First-principles data

* Sr₃Y₃MgS₈ (#166): r2SCAN+rVV10 interband ε2 (0.5 eV) 0.40, interband ε2 (0.75 eV) 0.07, interband ε2 (1 eV) 0.03, interband ε2 (1.25 eV) 0.03, interband ε2 (1.5 eV) 0.59, interband ε2 (2 eV) 0.18